Calculated properties

a-Al2O3 (7.2 OH/nm²), full inhibitor layer of 1-hexyne (bound by BuCCH + H* → C6H11*), in-plane cell area 1.11 nm², areal density of 3.6 molecules/nm² by HSE06-D3(BJ)//r2SCAN+rVV10 (remark: r2SCAN+rVV10 missed its lab check on layers' densities and losses; one patch of a glass that a learned potential made; sensitive to the site; the slab has a lower form; this layer may not form) -> average ΔE of reaction per molecule -2.03 eV, ΔE_r of re-attaching the weakest-held molecule -1.86 eV
TiN(100) (clean surface), full inhibitor layer of CF3COOH (bound by CF3COOH → C2O2F3* + ½ H2), in-plane cell area 1.78 nm², areal density of 5.6 molecules/nm² by rev-vdW-DF2//r2SCAN+rVV10 (remark: r2SCAN+rVV10 missed its lab check on layers' densities and losses) -> average ΔE of reaction per molecule -2.24 eV, ΔE_r of re-attaching the weakest-held molecule -1.88 eV
clean Mo(110) surface, full inhibitor layer of benzotriazole (bound by benzotriazole → C6H5N3*), in-plane cell area 1.54 nm², areal density of 2.0 molecules/nm² by RPBE//r2SCAN+rVV10 (remark: r2SCAN+rVV10 missed its lab check on layers' densities and losses; sensitive to the site) -> average ΔE of reaction per molecule -3.01 eV, ΔE_r of re-attaching the weakest-held molecule -2.72 eV
clean Cu(111) surface, full inhibitor layer of methanesulfonic acid (bound by MeSO3H → CH3SO3* + ½ H2), in-plane cell area 1.48 nm², areal density of 5.4 molecules/nm² by r2SCAN+rVV10 (remark: this method missed its lab check on layers' densities and losses) -> average ΔE of reaction per molecule -1.23 eV, ΔE_r of re-attaching the weakest-held molecule -1.09 eV
a-SiO2 (4.1 OH/nm²), full inhibitor layer of pyrrole (bound by pyrrole + OH* → C4H4N* + H2O), in-plane cell area 1.45 nm², areal density of 2.8 molecules/nm² by rev-vdW-DF2//r2SCAN+rVV10 (remark: r2SCAN+rVV10 missed its lab check on layers' densities and losses; one patch of a glass that a learned potential made; the full layer is unfavourable at 200 °C and 100 Pa; the slab has a lower form; this layer may not form) -> average ΔE of reaction per molecule 0.51 eV, ΔE_r of re-attaching the weakest-held molecule 0.73 eV
amorphous HfO2 with 6.7 OH per nm², full inhibitor layer of chlorotrimethylsilane (bound by SiMe3Cl + H* → SiC3H9* + HCl), 1.19 nm² cell, 2.5 molecules per nm² by HSE06-D3(BJ)//r2SCAN+rVV10 (remark: r2SCAN+rVV10 missed its lab check on layers' densities and losses; one patch of a glass that a learned potential made) -> average ΔE of reaction per molecule -0.34 eV, ΔE_r of re-attaching the weakest-held molecule -0.20 eV
clean Ru(0001) surface, full inhibitor layer of (dimethylamino)trimethylsilane (bound by SiMe3(NMe2) → SiC5H14N* + ½ H2), in-plane cell area 1.57 nm², areal density of 1.9 molecules/nm² by r2SCAN+rVV10 (remark: this method missed its lab check on layers' densities and losses) -> average ΔE of reaction per molecule -1.43 eV, ΔE_r of re-attaching the weakest-held molecule -1.24 eV
clean W(110) surface, full inhibitor layer of octylphosphonic acid (bound by OctPO3H2 → PC8H18O3* + ½ H2), in-plane cell area 1.48 nm², areal density of 5.4 molecules/nm² by rev-vdW-DF2//r2SCAN+rVV10 (remark: r2SCAN+rVV10 missed its lab check on layers' densities and losses; its electronic state is in doubt) -> average ΔE of reaction per molecule -2.91 eV, ΔE_r of re-attaching the weakest-held molecule -2.52 eV
hydroxylated m-ZrO2(-111) slab carrying 4.5 bridging OH per nm², full inhibitor layer of pyridine (bound by pyridine → pyridine*), in-plane cell area 1.33 nm², areal density of 3.8 molecules/nm² by optB88-vdW//r2SCAN+rVV10 (remark: r2SCAN+rVV10 missed its lab check on layers' densities and losses; this layer may not form) -> average ΔE of reaction per molecule -1.24 eV, ΔE_r of re-attaching the weakest-held molecule -1.13 eV